DFT (PBE) gives a neutral lithium-on-iron antisite defect in LiFeP (lithium iron phosphide) (P4/nmm, tetragonal) (24-atom supercell) a mean outward relaxation of the nearest neighbours around the defect of 0.113 Å and a displacement d_max of the most displaced host atom of 0.113 Å.